Computed values

| Crystal | Symmetry | Case | Functional | Remark | Result |
|---|---|---|---|---|---|
| Cu₂S₆Zn | Pnnm, no. 58 | - | r²SCAN+rVV10 | - | volume per atom 16.6 A^3/atom |
| Cs4NbInP4 | I222 | temperature: 900, bands: hse06, carriers: holes, doping: 19 | strained cells' stresses (r²SCAN) | - | P-wave modulus (AMSET input) 28 GPa |
| Cd₂CsTe₄Y (001) | C2/m, no. 12 | - | r²SCAN+rVV10 | may be polar | surface energy per unit area 0.44 J m⁻² |
| delafossite LaCuO2 | R-3m | temperature: 300 | Boltzmann equation in r²SCAN | - | κ_l,avg (300 K, phonon BTE, r2SCAN) 14.96 W/mK; worst-direction phonon thermal conductivity k_ph at 300 K (Boltzmann transport, r2SCAN) 12.43 W/mK; κ_ph anisotropy ratio (max/min, 300 K, r2SCAN-BTE) 1.61; mean relative phonon linewidth at 300 K (BTE, r2SCAN) 2.57 %; wave-like tunneling fraction of the lattice thermal conductivity at 300 K from the Boltzmann transport equation with r2SCAN 0.99 % |